Computed values

HSE12s run on monoclinic RaS2 (C2/c), (0 1 0) surface plane, 4.8 Å slab (remark: doubtful: it includes the strain energy of another functional's geometry) finished: surface energy σ = 0.4 J/m^2
r²SCAN run on Ba2SeTe (Pmmn), (001) surface, 9.6 Å film finished: surface energy σ = 0.5 J/m^2
HSE run on RuPdZnGa (F-43m), (110) surface, 4.2 Å film (remark: doubtful: it includes the strain energy of another functional's geometry) finished: surface energy σ = 1.7 J/m^2
r2SCAN+SOC run on tetragonal Nb2VSi2 (P4/mbm), (1 0 1) surface plane, 12.4 Å slab finished: surface energy σ = 2.6 J/m^2
MACE-MPA-0 (machine-learned potential) run on tetragonal CaRuNiSi2 (I-4m2), (1 0 0) surface plane, 5.9 Å slab finished: surface energy σ = 1.5 J/m^2
r²SCAN run on HfNb2N (P4/nmm), (100) surface, 9.7 Å film finished: surface energy σ = 2.4 J/m^2
HSE run on tetragonal IrAu2Zn5 (I4/mmm), (1 0 0) surface plane, 4.0 Å slab (remark: doubtful: it includes the strain energy of another functional's geometry) finished: surface energy σ = 0.9 J/m^2
GGA-PBEsol run on orthorhombic Ti5NbRu6 (Immm), (0 0 1) surface plane, 6.5 Å slab finished: surface energy σ = 2.8 J/m^2
MEAM (force field) run on monoclinic PdNi4 (C2/m), (0 0 1) surface plane, 10.6 Å slab finished: surface energy σ = 2.0 J/m^2
optB88-vdW run on monoclinic In5P3As2 (C2), (1 0 0) surface plane, 14.1 Å slab (remark: doubtful: it includes the strain energy of another functional's geometry) finished: surface energy σ = 0.8 J/m^2
r2SCAN+SOC run on hexagonal Mg3Y3Au2Ga (P-62m), (10-10) surface plane, 6.6 Å slab (remark: doubtful: it includes the strain energy of another functional's geometry) finished: surface energy σ = 1.3 J/m^2
r2SCAN+rVV10 run on YbNi4P2 (P42/mnm), (001) surface, 8.8 Å film (remark: doubtful: it includes the strain energy of another functional's geometry) finished: surface energy σ = 2.2 J/m^2
r²SCAN run on VMn2Ga (Fm-3m), (110) surface, 8.1 Å film (remark: doubtful) finished: surface energy σ = 1.7 J/m^2
PET-MAD-S 1.6 (machine-learned potential) run on tetragonal ThPt2 (I4/mmm), (0 0 1) surface plane, 21.5 Å slab finished: surface energy σ = 1.2 J/m^2
LDA run on tetragonal MnPdGa2 (P4/mmm), (1 1 0) surface plane, 7.9 Å slab (remark: doubtful: it includes the strain energy of another functional's geometry) finished: surface energy σ = 1.7 J/m^2
GGA-PBEsol run on orthorhombic TaNb2Mo3 (Amm2), (0 1 0) surface plane, 9.6 Å slab finished: surface energy σ = 3.4 J/m^2
MS-PBEl run on LaRhCuZn (R3m), (11-20) surface, 6.4 Å film (remark: doubtful: it includes the strain energy of another functional's geometry) finished: surface energy σ = 1.1 J/m^2
MACE-MPA-0 (machine-learned potential) run on monoclinic Mn2Fe3Co2 (C2/m), (1 1 0) surface plane, 7.6 Å slab finished: surface energy σ = 2.5 J/m^2
vdW-DF3-opt2 run on Mg3WN3 (Cmcm), (001) surface, 8.9 Å film (remark: doubtful: it includes the strain energy of another functional's geometry) finished: surface energy σ = 1.2 J/m^2
r²SCAN run on monoclinic CdZn3S2Se2 (Cm), (0 1 0) surface plane, 5.9 Å slab finished: surface energy σ = 0.5 J/m^2
HSE run on monoclinic NbPtGe (P21/m), (0 1 0) surface plane, 3.9 Å slab (remark: doubtful: it includes the strain energy of another functional's geometry) finished: surface energy σ = 1.8 J/m^2
LDA run on rhombohedral BaAgZn2 (R3m), (11-20) surface plane, 9.0 Å slab (remark: doubtful: it includes the strain energy of another functional's geometry) finished: surface energy σ = 0.8 J/m^2
r²SCAN run on monoclinic Pd6Au5Ag (P2/m), (0 0 1) surface plane, 13.7 Å slab finished: surface energy σ = 1.2 J/m^2
r²SCAN run on orthorhombic HfZr2N (Cmc21), (1 0 0) surface plane, 8.0 Å slab finished: surface energy σ = 2.2 J/m^2